Simulation summary

Hf2TaRu in P4/mmm by r2SCAN → mean atomic volume 18.4 Å^3/atom
As1 N1 O1 in P32, No. 145 by HSE06 → calculated min. direct gap 4.224 eV
ilmenite-type CoMnO3 by PBEsol (remark: without LO-TO splitting) → highest phonon wavenumber at q = 0 (without LO–TO splitting) 627 cm-1
In1 Mg2 Sn1 Sr1 in I4mm, No. 107 by HSE06 → electronic density of states near the Fermi level (within about 0.2 eV) 0.217 states/eV per atom